Calculated properties

* Mg2PtSn in P63/mmc: DFT (PBEsol) mean atomic volume 19 Å³ per atom
* GaIn2P2Sb (100) in I-4m2, no. 119, 8.4 Å film: HISS calculated E_g^dir 1.376 eV
* RaPo3 in P4/mbm, (100) surface, 16.5 Å film: hybrid DFT (HSE06) calculated energy band gap 1.2 eV
* RuTlF6 in R-3m, (11-20) surface, 15.5 Å film: hybrid DFT (HSE06) average nearest-neighbor distance ⟨d_NN⟩ 1.993 angstrom, distance between the top and bottom atomic planes of the slab 14.44 angstrom, minimum atomic pair distance r_min 1.837 angstrom